crystal & case & functional & partial charge on Hf from IAO population analysis [e] & mean intrinsic atomic orbital charge per catecholate ligand [e] & mean IAO partial charge on the H₂O ligands [e] & net IAO charge on coordinated hydroxide [e] & most positive H atomic charge (IAO) [e] \\
\hline
[Hf(C$_6$H$_4$O$_2$)$_2$(OH)(H$_2$O)$_2$]− in water & pentagonal bipyramidal, singlet, ligand bound by 4 phenolic O; ligand, in any protonation state: catecholate & ωB97M-V/SMD//B3LYP-D4 with no outer waters & 1.68 & -1.26 & 0.17 & -0.50 & 0.438 \\